{"formula": "Be1 Ga2 Ge1 N4", "sg": "Pmn21", "xc": "HSE06", "computed direct gap Eg^dir [eV]": 4.01}
{"formula": "Cr1 Li2 O3", "sg": "Cmc21", "xc": "harmonic phonons (r2SCAN+U, with PBEsol+U's Born charges)", "r2SCAN+U frequency of the lowest zone-center optical mode (imaginary reported as negative) [cm^-1]": 154, "⟨ωph⟩ (r2SCAN+U) [cm^-1]": 407, "E_ZPE (r²SCAN+U) [meV/atom]": 75.7, "upper limit of the r²SCAN+U phonon spectrum [cm^-1]": 896}